Calculated properties

| Formula | Space group | Theory | Position of the strongest infrared absorption band [cm-1] | Infrared intensity I<sub>IR</sub> of the strongest IR-active phonon [km/mol] | ΣI_IR [km/mol] | Maximum polar-mode LO frequency ω<sub>LO</sub> [cm-1] | experimental value |
|---|---|---|---|---|---|---|---|
| triclinic C<sub>6</sub>H<sub>12</sub>K<sub>2</sub>MnN<sub>8</sub>O<sub>16</sub> | No. 2 | r2SCAN+U+rVV10 and HSE06 | 3108 | 6908 | 38675 | 3749 | - |
| triclinic Mn<sub>2</sub>(PO<sub>4</sub>)(P<sub>2</sub>O<sub>7</sub>) | No. 2 | r2SCAN+U and HSE06 | 994 | 2696 | 18035 | 1277 | - |
| monoclinic AgNiCoF<sub>6</sub> | No. 15 | r2SCAN+U and HSE06 | 387 | 625 | 2516 | 555 | - |
| monoclinic Ge<sub>2</sub>SiSe<sub>6</sub> | No. 15 | r2SCAN+rVV10 and r2SCAN | 245 | 436 | 2226 | 481 | - |
| monoclinic BaMnV<sub>2</sub>O<sub>8</sub> | No. 12 | r2SCAN+U and HSE06 | 684 | 4770 | 15462 | 984 | - |
| triclinic SrGa<sub>2</sub>(P<sub>2</sub>O<sub>7</sub>)<sub>2</sub> | No. 2 | r²SCAN | 1008 | 2444 | 15314 | 1281 | - |
| trigonal yttrium oxycyanamide | No. 164 | r²SCAN | 2135 | 3475 | 7629 | 2229 | - |
| Tl2Au4S3 | Pmmn | r²SCAN | 308 | 310 | 958 | 364 | - |
| Zn(N3)2 | C2 | r²SCAN | 2223 | 1691 | 4184 | 2291 | - |
| monoclinic Ca<sub>2</sub>TiSn<sub>2</sub>O<sub>8</sub> | No. 12 | r²SCAN | 242 | 2486 | 11437 | 689 | - |
| monoclinic La<sub>3</sub>SbO<sub>3</sub> | No. 12 | r²SCAN | 286 | 2053 | 7744 | 520 | - |
| rhombohedral SrGa<sub>2</sub>Sb<sub>2</sub>O<sub>7</sub> | No. 155 | r²SCAN | 618 | 2477 | 6742 | 910 | - |
| nine-layer rhombohedral barium ruthenate | - | PBEsol+U | 537 | 2900 | 11749 | 726 | - |
| Pb3Zr2TiO9 | Cm | r²SCAN | 510 | 2768 | 21572 | 735 | - |
| trigonal MgZn<sub>4</sub>S<sub>5</sub> | No. 156 | r²SCAN | 267 | 889 | 2950 | 421 | - |
| rhombohedral CaSn(H<sub>2</sub>PO<sub>2</sub>)<sub>6</sub> | No. 148 | r2SCAN+rVV10 and r2SCAN | 1180 | 3102 | 12062 | 2492 | - |
| Ca2VO4 | I-42d | r2SCAN+U and HSE06 | 674 | 1985 | 5052 | 804 | - |
| trigonal Ba<sub>4</sub>SrMn<sub>2</sub>O<sub>9</sub> | No. 150 | r2SCAN+U and HSE06 | 509 | 2480 | 11844 | 622 | - |
| hexagonal Ca<sub>4</sub>Mg<sub>3</sub>H<sub>14</sub> | No. 189 | r²SCAN | 557 | 17585 | 40669 | 1540 | - |
| orthorhombic AgScZrSe<sub>4</sub> | No. 74 | r2SCAN+rVV10 and r2SCAN | 116 | 978 | 3461 | 288 | - |
| Cu2ZnZrS4 | I-42m | r²SCAN | 354 | 1012 | 2307 | 392 | - |
| monoclinic Sr<sub>4</sub>Cu<sub>2</sub>O<sub>7</sub> | No. 14 | r²SCAN | 501 | 1904 | 7116 | 700 | - |
| huntite-type erbium iron borate | No. 155 | r2SCAN+U and HSE06 | 1234 | 9980 | 21858 | 1428 | - |
| monoclinic InGa<sub>2</sub>MoO<sub>6</sub> | No. 15 | r2SCAN+U and HSE06 | 517 | 1247 | 6369 | 757 | - |
| Ag2AuGaF6 | C2/m | r²SCAN | 492 | 571 | 2016 | 566 | - |
| tetragonal La<sub>5</sub>AgS<sub>8</sub> | No. 82 | r²SCAN | 191 | 2180 | 7763 | 300 | - |
| NiAs-type barium oxide | - | r²SCAN | 206 | 826 | 1392 | 427 | BaO (Fm-3m): zone-centre LO phonon = 440 cm⁻¹ |
| orthorhombic Ca<sub>2</sub>GaRhO<sub>5</sub> | No. 36 | r²SCAN | 439 | 1204 | 5995 | 700 | - |
| cubic Ba<sub>4</sub>Ga<sub>6</sub>O<sub>12</sub>S | No. 217 | r²SCAN | 718 | 5586 | 12291 | 773 | - |
| tetragonal In<sub>2</sub>GeS | No. 122 | r2SCAN+rVV10 and r2SCAN | 229 | 889 | 1557 | 273 | - |
| Sm2O2Te | I4/mmm | r²SCAN | 358 | 2666 | 4131 | 546 | - |
| CrPSe2S2 | C2/m | r2SCAN+rVV10 and HSE06 | 422 | 557 | 1586 | 600 | - |